Calculated properties

HSE06 predicts that the (11-20) surface of RuNi (P3m1) (6.6 Å film) has a vacuum work function of 4.4 eV.

HSE06 gives the CoTiRhSe4 (010) surface (Cm) (3.5 Å film) a magnetic moment per atom of 0.3 Bohr magnetons per atom.

r2SCAN predicts that neutral Zn_Au (14-fold site) in SrAu10Zn2 (P-1) (26-atom cell) has a mean outward NN displacement Δr around the defect of -0.022 angstrom and a displacement d_max of the most displaced host atom of 0.351 angstrom.

r2SCAN gives Sc3HfZr2Ru3Ir3 (Imm2) a volume per atom of 17 Å³/atom.

PBEsol predicts that the MgCuZn2Se4 (100) surface (I-42m) (5.6 Å film) has a vacuum work function of 3.9 eV.

HSE06 gives La3Zn2 (I4/mmm) a near-Fermi-level density of states (DOS, window half-width ≈ 0.2 eV) of 0.671 states/eV per atom.

mBEEF gives the (10-11) surface of AlB2-type VB2 (P6/mmm) (7.8 Å film) (remark: doubtful: it includes the strain energy of another functional's geometry) a surface energy per unit area of 2.2 J m-2.

LDA predicts that the Li2SrAsH (100) surface (Cmcm) (4.2 Å film) has a computed bandgap of 1.5 eV.

HSEsol predicts that the ZnNbF6 (11-20) surface (P312) (7.5 Å film) has a near-Fermi-level density of states (DOS, window half-width ≈ 0.2 eV) of 0.605 states/eV per atom.

BLYP gives the (100) surface of BaSrSi (Pnma) (8.4 Å film) a vacuum work function of 1.8 eV.

WC gives HfZrAg (P4/nmm) a near-Fermi-level density of states (DOS, window half-width ≈ 0.4 eV) of 0.927 states/eV per atom.

HSE06 predicts that cesium hexachloroplumbate(IV) (P-3m1) has an a of 7.449 angstrom, a cell parameter along the c axis of 6.361 angstrom, a volumetric mass density of 3.725 g cm⁻³, a mean nearest-neighbor separation of 2.799 angstrom and a minimum nearest-neighbour distance of 2.533 angstrom.

revTPSS predicts that FeCo9 (P-6m2) (remark: doubtful: it includes the strain energy of another functional's geometry) has a formation enthalpy of 0.0 eV atom⁻¹.

r2SCAN predicts that neutral Vac_Mo (next to 2 S, 2 Se and 2 Te) in a sheet of Mo2SSe2Te (36-atom cell) has a height difference Δz between the highest and lowest atoms of 3.648 angstrom, a mean outward NN displacement Δr around the defect of -0.001 angstrom and a displacement d_max of the most displaced host atom of 0.146 angstrom.

PBEsol gives the (101) surface of Fe3B2 (P4/mbm) (3.8 Å film) a surface energy per unit area of 3.3 J m-2.

r2SCAN predicts that the V5Co8 (10-11) surface (R-3m) (7.8 Å film) (remark: doubtful) has a magnetic moment per atom of 0.5 Bohr magnetons per atom.

PBEsol gives the Sr2UCu2S5 (010) surface (C2/m) (5.9 Å film) a maximum site-projected spin moment of 2.131 μB.

MACE-MPA-0 (machine-learned potential) predicts that HfZr2Ru3Ge2Si (Amm2) (remark: doubtful: the cell and its end members may not have kept one structure) has an energy relative to the composition-weighted average of Hf3Ru3Ge2Si and Zr3Ru3Ge2Si in their P-62m forms of -0.386 meV atom⁻¹.

HISS predicts that the (11-20) surface of InAlSe2 (R3m) (7.4 Å film) has a computed lowest direct bandgap of 1.455 eV.

HSEsol predicts that the Ta2Nb9 (001) surface (C2/m) (18.6 Å film) has a vacuum work function of 3.9 eV.

vdW-DF3-opt2 predicts that Rh_Cd in Cu2CdGeTe4 (I-42m) (1 in 4) has a substitution energy E_sub of 1.0 eV.

PBEsol gives Zn substituting for Cu in Cu2SiS3 (Cmc21) (1 in 12) (remark: doubtful) a cell spin magnetic moment of 0.445 μB and a maximum site-projected spin moment of 0.033 μB.

r2SCAN+rVV10 gives the MnFe2Ni2 (0001) surface (R-3m) (4.0 Å film) a surface energy per unit area of 2.3 J m-2.

r2SCAN gives hafnium nitride (P-62m) a near-Fermi-level density of states (DOS, window half-width ≈ 0.4 eV) of 0.472 states/eV per atom.